Computed values

ordered Hf₀.₂₅Zr₀.₅Ti₀.₂₅O₂ (No. 21), C222 atomic arrangement with 50% mixed pairs by SevenNet-0+D3(BJ) (machine-learned potential) -> configurational energy relative to the ordered C222 structure containing 100% unlike pairs 0.968 meV/atom